DFT results

Task: estimate the PBEsol result for Sc8Y (#139).
Answer: elastic constant C33 71.36 GPa, elastic constant C44 36.74 GPa, Poisson's ratio (Hill average) 0.295, longitudinal speed of sound in a polycrystal 5.016 km/s, transverse speed of sound in a polycrystal 2.704 km/s and elastic Debye temperature 310.1 K

Q: What does PBEsol give for Al2Ga6P5Sb3 (#160)?
A: The elastic constant C33 is 142.9 GPa, the elastic constant C44 is 33.88 GPa, the Poisson's ratio (Hill average) is 0.257 and the Vickers hardness (empirical estimate) is 5.890 GPa.

Task: estimate the PBEsol result for BaPt2Cu3 (P6/mmm).
Answer: elastic constant C33 236.2 GPa, elastic constant C44 60.06 GPa, Poisson's ratio (Hill average) 0.325, longitudinal speed of sound in a polycrystal 3.971 km/s, transverse speed of sound in a polycrystal 2.022 km/s and elastic Debye temperature 260.7 K

Q: What does PBEsol give for Hf3ZrC2Sn2 (P3m1)?
A: The elastic constant C33 is 265.8 GPa, the elastic constant C44 is 102.6 GPa, the Poisson's ratio (Hill average) is 0.234, the longitudinal speed of sound in a polycrystal is 5.034 km/s, the transverse speed of sound in a polycrystal is 2.967 km/s and the elastic Debye temperature is 379.9 K.

Task: estimate the PBEsol result for ZrLaSbO6 (#149).
Answer: elastic constant C33 145.9 GPa, elastic constant C44 56.61 GPa, Poisson's ratio (Hill average) 0.325, longitudinal speed of sound in a polycrystal 5.970 km/s, transverse speed of sound in a polycrystal 3.040 km/s and elastic Debye temperature 417.2 K

Q: What does rVV10 give for TiP2O6F2 (#147)?
A: The elastic constant C33 is 27.67 GPa, the elastic constant C44 is 20.41 GPa and the Poisson's ratio (Hill average) is 0.165.

Task: estimate the r2SCAN result for MoTiN (#129).
Answer: elastic constant C33 490.1 GPa, elastic constant C44 111.9 GPa, Poisson's ratio (Hill average) 0.278, longitudinal speed of sound in a polycrystal 7.712 km/s, transverse speed of sound in a polycrystal 4.275 km/s and elastic Debye temperature 622.8 K

Task: estimate the PBEsol result for ordered Hf0.375Zr0.625N (#156).
Answer: elastic constant C33 557.5 GPa, elastic constant C44 129.4 GPa and Poisson's ratio (Hill average) 0.247

Task: estimate the r2SCAN result for α-Ta2C (P-3m1).
Answer: elastic constant C33 533.2 GPa, elastic constant C44 134.9 GPa, Poisson's ratio (Hill average) 0.270, longitudinal speed of sound in a polycrystal 5.602 km/s, transverse speed of sound in a polycrystal 3.146 km/s and elastic Debye temperature 434.4 K

Task: estimate the PBEsol result for Au5Ag6In3 (P3m1).
Answer: elastic constant C33 166.3 GPa, elastic constant C44 32.51 GPa and Poisson's ratio (Hill average) 0.382

Task: estimate the PBEsol result for NiCaSi2 (#194).
Answer: elastic constant C33 105.6 GPa, elastic constant C44 56.97 GPa, Poisson's ratio (Hill average) 0.240, longitudinal speed of sound in a polycrystal 6.559 km/s, transverse speed of sound in a polycrystal 3.837 km/s and elastic Debye temperature 494.3 K

Task: estimate the PBEsol result for Sc3RhNi2Sn3 (P-62m).
Answer: elastic constant C33 119.4 GPa, elastic constant C44 80.01 GPa, Poisson's ratio (Hill average) 0.315, longitudinal speed of sound in a polycrystal 5.024 km/s, transverse speed of sound in a polycrystal 2.611 km/s and elastic Debye temperature 334.0 K

Task: estimate the r2SCAN result for IrCrTi2 (#123).
Answer: elastic constant C33 368.9 GPa, elastic constant C44 87.19 GPa, Poisson's ratio (Hill average) 0.306, longitudinal speed of sound in a polycrystal 5.841 km/s, transverse speed of sound in a polycrystal 3.086 km/s and elastic Debye temperature 424.3 K

Task: estimate the PBEsol result for Ti6C2O (#136).
Answer: elastic constant C33 405.6 GPa, elastic constant C44 123.8 GPa, Poisson's ratio (Hill average) 0.248, longitudinal speed of sound in a polycrystal 8.615 km/s, transverse speed of sound in a polycrystal 4.987 km/s and elastic Debye temperature 710.1 K

Q: What does PBEsol give for Nb7C3N4 (#187)?
A: The elastic constant C33 is 807.9 GPa, the elastic constant C44 is 154.1 GPa and the Poisson's ratio (Hill average) is 0.253.

Task: estimate the PBEsol result for NbZr4C4 (#87).
Answer: elastic constant C33 403.4 GPa, elastic constant C44 112.2 GPa, Poisson's ratio (Hill average) 0.230, longitudinal speed of sound in a polycrystal 7.510 km/s, transverse speed of sound in a polycrystal 4.447 km/s and elastic Debye temperature 612.5 K